| Formula | Case | Method | Remark | Calculated average energy of the spin-majority Nb d gap state, referenced to the valence-band maximum [eV] | Calculated bottom of the Nb d level in the majority-spin channel within the bandgap, relative to the valence band maximum [eV] | Calculated highest energy of the majority-spin Nb d-like gap state above the top of the valence band [eV] | Occupation of the in-gap Nb d level in the majority-spin channel [%] | Nb weight of the majority-spin Nb d level in the band gap [%] |
|---|---|---|---|---|---|---|---|---|
| rutile GeO2 (P42/mnm) containing 2.2×10²¹ cm⁻³ substitutional Nb on Ge sites (6.25% site fraction) | neutral dopants on a regular lattice, r2SCAN cell of the dopant-free crystal, SOC off | HSE06 on r2SCAN geometries | not checked against measurements | 2.59 | 2.57 | 2.60 | 100 | 80 |